Calculated properties

Crystal & Symmetry & Case & Method & Density-of-states mass of the holes in HSE06 [mₑ] \\
\hline
CuRhSnS4 & Imma & - & HSE06 with spin-orbit coupling where it matters, at 300 K & 1.97 \\
Ag2HgSnTe2S2 & No. 5 & - & HSE06 with spin-orbit coupling where it matters, at 300 K & 0.48 \\
Cu$_{2}$MgSnTe$_{4}$ & I$\bar{4}$2m & - & HSE06 with spin-orbit coupling where it matters, at 300 K & 0.67 \\
Tl4PbTe3 & I4/mcm & - & HSE06 with spin-orbit coupling where it matters, at 300 K & 0.62 \\
CdAlAsSe & R3m & - & HSE06 with spin-orbit coupling where it matters, at 300 K & 0.47 \\
BeGa$_{2}$S$_{4}$ & I$\bar{4}$2m & - & HSE06 with spin-orbit coupling where it matters, at 300 K & 1.33 \\
SrCaSn & Pnma & - & HSE06 with spin-orbit coupling where it matters, at 300 K & 0.81 \\
CuCd$_{2}$GaTe$_{4}$ & I$\bar{4}$ & carriers: holes & HSE06 with spin-orbit coupling where it matters, at 300 K & 0.69 \\
Cu$_{2}$ZnGeTe$_{3}$Se & Cm & - & HSE06 with spin-orbit coupling where it matters, at 300 K & 0.36 \\
CdZn$_{3}$Se$_{4}$ & P$\bar{4}$3m & - & HSE06 with spin-orbit coupling where it matters, at 300 K & 1.10 \\
AgAsO$_{3}$ & P$\bar{1}$ & carriers: holes & HSE06 with spin-orbit coupling where it matters, at 300 K & 6.96 \\
BaCdSiSe$_{4}$ & Ama2 & - & HSE06 with spin-orbit coupling where it matters, at 300 K & 1.07 \\